According to r2SCANh, ordered Mg0.75Zn0.25S [Cmmm, no. 65] has a volume of 17 Å³ per atom.

At the r2SCAN+rVV10 level, TaOS [Pmmn, no. 59] shows a volume of 17 Å³ per atom.

According to r²SCAN, Cs2CdTe2 [Ibam] has a volume of 46 Å³ per atom.

At the r²SCAN level, Be2Fe5Si3 [R-3m, no. 166] shows a volume of 10 Å³ per atom.

According to PBE, Ba3CrO5 [I4/mcm] has a volume of 18 Å³ per atom.

According to r2SCAN+D4, N4S4F4 [P-421c] has a volume of 14 Å³ per atom.

According to r²SCAN, IrGaBiO6 [P312, no. 149] has a volume of 12 Å³ per atom.

According to r2SCAN+U+rVV10, MnNiK2Cl6 [P21/c, no. 14] has a volume of 23 Å³ per atom.